DFT results

Compound	Space group	Theory	Remark	Heat of formation [eV per atom]
ZrTi2S5Se	P3m1	vdW-DF3-opt2	-	-1.50
Cu1 Ga2 Pd4 Sc1	#123	r2SCAN+D3(BJ)-ATM	-	-0.67
Al2 Cu1 Pd1 Zr2	#12	DFT-HSE06	-	-0.64
I1 O1 Rb3	#221	DFT-r2SCAN	-	-1.43
AgBF4	Cmcm	r2SCAN+D3(BJ)-ATM	-	-2.50
Cl2 I2 Pb1 Sr1	#2	DFT (LDA)	doubtful: it includes the strain energy of another functional's geometry	-1.73
As3 Ba8 Sb1	#38	DFT-PBEsol	-	-0.88
Fe8 In1	#139	r2SCAN+rVV10	-	0.07
Ag2 Pd1 Y3	#164	OFR2	-	-0.49
Ag5 Ir2	#12	r2SCAN+SOC	-	0.33
Be3 Cd1 S2 Te2	#6	DFT-r2SCAN	-	-0.70
C15 CaRh₂	-	vdW-DF-cx	doubtful: it includes the strain energy of another functional's geometry	-0.43
Au1 Cs5 O2 Se1	#123	DFT (LDA)	-	-1.32
Ge2 Ir3 Ni3 Si1	#189	DFT-r2SCAN	-	-0.28
V3Li	Cmmm	SCAN	doubtful: it includes the strain energy of another functional's geometry	0.17
Ag2 Li2 Se4 Ti1	#21	r2SCAN+rVV10	-	-0.79